Simulation summary

## a-InGaZnO₄ with OH coverage of 6.9 nm⁻², surface Ga atom (bonded to 4 O, and to N of the adsorbate; 1.0 Å below the adsorbate-free surface's top heavy atom) beside intact adsorbed SiH3(NMe2), θ = 0.86 nm⁻²
PBEsol ΔSCF on r2SCAN+rVV10 geometries results
remark: its lab check passed, but had no case like this; one small patch, and a learned potential made the glass; the surface is metastable, as it has a lower form; partly dissociated, with a bond stretched by over 18%
ΔE_B(Ga 2p3/2) relative to the substrate line: 0.22 eV

## GaN(0001) slab with a mixed top termination of 75% Ga–NH₂ and 25% Ga–NH₃, surface Ga atom (bonded to 4 N; 1.9 Å below the surface's top heavy atom; one of 12 alike)
HSE06 ΔSCF on r2SCAN+rVV10 geometries results
remark: its lab check passed, but had no case like this; the slab has an unscreened polarization field; the slab's own field lowers the top's lines by roughly 0.2 eV against the substrate's
ΔE_B(Ga 2p3/2) relative to the substrate line: -0.09 eV

## bare β-Ga2O3(010), surface Ga atom (bonded to 4 O; 1.5 Å below the surface's top heavy atom; one of 4 alike)
HSE06 ΔSCF on r2SCAN+rVV10 geometries results
remark: its lab check passed, but had no case like this; the surface is metastable, as it has a lower form
ΔE_B(Ga 2p3/2) relative to the substrate line: -0.22 eV